Computed values

Task: estimate the r2SCAN-D4//ωB97X-D3(BJ) result for gaseous SeH(SiH3) (name: hydrido(silyl)selenium) (remark: not checked against measurements).
Answer: IP_vert 9.32 eV and AIE 9.12 eV

Q: What does r2SCAN meta-GGA give for the coherent twin boundary on (111) in Ir (space group Fm-3m) (under 2% tensile biaxial strain in the plane) (remark: rough)?
A: The normal displacement across the fault (positive for expansion) is -0.01 Å.

Q: What does ωB97M-V//r2SCAN+rVV10 give for SiMe3(NMe2) adsorbed on bare Si0.5Ge0.5(100), with buckled dimers (p(2×2)) (coverage 0.82 per nm², intact) (remark: the same calculation in r2SCAN+rVV10 missed its lab check; one random arrangement of the alloy)?
A: The adsorption energy E_ads (negative = exothermic) is -1.95 eV.

Task: estimate the B2GP-PLYP-D3(BJ)//ωB97X-D3(BJ) result for the gas-phase DI channel e⁻ + AsOBr3 → 2e⁻ + AsBr3⁺ + O (remark: not checked against measurements).
Answer: Eth (thermochemical, 0 K) 12.73 eV